First-principles data

In2GaSeS3 [#156], 2D sheet, 1L nanosheet by PBEsol+D3(BJ) → electronic density of states near the Fermi level (within about 0.2 eV) 0.413 states/eV per atom
CrMnTe2 [P-3m1] by GGA-PBEsol → electronic density of states near the Fermi level (within about 0.2 eV) 0.638 states/eV per atom, ⟨v_F⟩ 3.070 10⁵ m/s, electron spin polarization in an energy window around E_F -2.65 %, maximum atom-resolved spin moment 3.585 μ_B
lautite (CuAsS) [#62], (1 0 0)-oriented surface, slab thickness = 22.5 Å by GGA-PBEsol → electronic density of states near the Fermi level (within about 0.2 eV) 0.064 states/eV per atom
Ru2CoCu [#47] by WC (remark: doubtful) → electronic density of states near the Fermi level (within about 0.2 eV) 1.357 states/eV per atom, ⟨v_F⟩ 3.004 10⁵ m/s
RuCoNi [#156] by r²SCAN → electronic density of states near the Fermi level (within about 0.2 eV) 1.094 states/eV per atom, ⟨v_F⟩ 3.510 10⁵ m/s, electron spin polarization in an energy window around E_F -13.17 %, maximum atom-resolved spin moment 1.903 μ_B
In(0 0 1) slab [#225], slab thickness = 12.0 Å by PW91 (remark: doubtful) → electronic density of states near the Fermi level (within about 0.2 eV) 0.480 states/eV per atom
LiCdSn(11-20) slab [#194], slab thickness = 4.8 Å by GGA-PBEsol → electronic density of states near the Fermi level (within about 0.2 eV) 0.481 states/eV per atom
HfTaSi [#46] by GGA-PBEsol → electronic density of states near the Fermi level (within about 0.2 eV) 0.529 states/eV per atom